{"formula": "InGa2AsBi2", "sg": "I-4m2", "xc": "r²SCAN", "formation energy [eV per atom]": -0.1}
{"formula": "cesium hexafluoroniobate", "sg": "R3̄m, rhombohedral", "xc": "PBEsol", "formation energy [eV per atom]": -3.2}
{"formula": "AgYSrSeTe₂", "sg": "Cmcm, orthorhombic", "xc": "r²SCAN+D3(BJ)-ATM", "formation energy [eV per atom]": -1.6}
{"formula": "Zr₂Hf₂Se₄STe₃", "sg": "Pm, monoclinic", "xc": "rVV10", "formation energy [eV per atom]": -1.1}
{"formula": "Zn₃Pd₂Sc", "sg": "P6/mmm, hexagonal", "xc": "TM", "formation energy [eV per atom]": -0.5}
{"formula": "Li₃PTe₄", "sg": "P4̄3m, cubic", "xc": "r²SCAN", "formation energy [eV per atom]": -0.6}
{"formula": "IrAuSe₂", "sg": "R3̄m, rhombohedral", "xc": "WC", "remark": "doubtful: it includes the strain energy of another functional's geometry", "formation energy [eV per atom]": -0.2}
{"formula": "AlCu₂Pt", "sg": "P4/mmm, tetragonal", "xc": "HSE06", "remark": "doubtful: it includes the strain energy of another functional's geometry", "formation energy [eV per atom]": -0.6}